SrPbMo₂O₈ (I4̄, #82), -0.8% [001] uniaxial strain
functional: HSE06+BSE
energy of the lowest bright exciton: 3.704 eV
refractive index at 589 nm with excitons: 2.273

BiAlO₃ (R3m, #160)
functional: DFT-HSE06
volume: 11 Å³ per atom

Ge₅Si₄C (Imm2, #44), +1% (001) biaxial strain
functional: DFT-r2SCAN
lattice constant a: 3.804 Å
lattice constant b: 3.805 Å
lattice constant c: 26.65 Å
density: 4.197 g/cm³
mean distance to the nearest neighbour: 2.300 Å
shortest distance from Ge to its first shell of neighbours: 2.361 Å

Fe2Ga2O5 (P-3m1)
functional: rVV10
magnetic moment: 0.9 μB per atom

Co₄Pd₃Ni (Immm, #71)
functional: SevenNet-l3i5 (machine-learned potential)
shear modulus (Hill average): 60.98 GPa
Young's modulus (Hill average): 165.2 GPa
Poisson's ratio (Hill average): 0.354
longitudinal speed of sound in a polycrystal: 5.180 km/s
transverse speed of sound in a polycrystal: 2.460 km/s
elastic Debye temperature: 353.7 K

MoRuIrO₆ (P3̄m1, #164), at a pressure of 6 GPa
functional: DFT-PBEsol
remark: doubtful: the cell isn't fully relaxed
density of states within about 0.4 eV of the Fermi level: 0.372 states/eV per atom
spin polarisation near the Fermi level: -26.68 %
largest spin moment on one atom: 1.055 μB

PbGe₃O₈ (C2/m, #12)
functional: MACE-MPA-0 (machine-learned potential)
shear modulus (Hill average): 94.86 GPa
Young's modulus (Hill average): 239.8 GPa
Poisson's ratio (Hill average): 0.264
longitudinal speed of sound in a polycrystal: 6.479 km/s
transverse speed of sound in a polycrystal: 3.670 km/s
elastic Debye temperature: 548.5 K

ScSb₃Se₄Te₂, sheet, +3% in-plane uniaxial strain perpendicular to the shortest lattice vector, other dimensions fixed
functional: DFT-r2SCAN
remark: doubtful
ionization energy: 5.9 eV

Ca4Bi2O (I4/mmm), +1.2% shear strain between [001] and [100]
functional: DFT-PBEsol
hole mass (harmonic mean over directions): 0.179 m_e
energy relative to the unstrained cell: 0.281 meV/atom
shear stress: 0.291 GPa

Co₂Ag₂Rh₃ (Cm, #8)
functional: HSEsol
remark: doubtful: the cell isn't fully relaxed
magnetic moment: 1.0 μB per atom

Au₈In (I4/mmm, #139), -0.75% [110] uniaxial strain
functional: optPBE-vdW
calculated band gap: 0.0 eV

Li₈Ge (I4/mmm, #139)
functional: PET-OMAD-S (machine-learned potential)
elastic constant C11: 35.45 GPa
elastic constant C12: 2.14 GPa
elastic constant C13: 9.47 GPa
elastic constant C33: 52.64 GPa
elastic constant C44: 11.14 GPa

RhNi4 (I4/mmm), -2% biaxial strain in the (001) plane
functional: DFT-PBEsol
lattice constant a: 2.483 Å
lattice constant c: 17.79 Å
density: 10.23 g/cm³
mean distance to the nearest neighbour: 2.456 Å
shortest distance from Ni to its first shell of neighbours: 2.442 Å
longest distance from Ni to its first shell of neighbours: 2.572 Å

K4Na5Fe3F18 (P-3m1)
functional: DFT-r2SCAN
largest spin moment on one atom: 4.290 μB

Sc₃NiZn₂ (P3̄m1, #164)
functional: vdW-DF2
volume: 19 Å³ per atom

FrK2Au3Sb2 (R-3m)
functional: DFT-r2SCAN
volume: 33 Å³ per atom